Formula & Symmetry & System & Theory & Film thickness t between the outermost non-hydrogen atom centers [Å] & d_min (non-H atoms only) [Å] \\
\hline
diamond-cubic Ge(001) surface & No. 227 & H-terminated 4.3 Å slab & PBE & 2.780 & 2.467 \\
orthorhombic ordered Si0.5Ge0.5(001) surface & No. 51 & H-terminated 22.2 Å slab & PBEsol & 20.67 & 2.368 \\
2H-SiC & P63mc & (10-10) surface, 5.3 Å film, hydrogen-capped & LDA & 3.483 & 1.859 \\
diamond cubic Si(110) surface & - & H-terminated 7.7 Å slab & PBE & 5.761 & 2.356 \\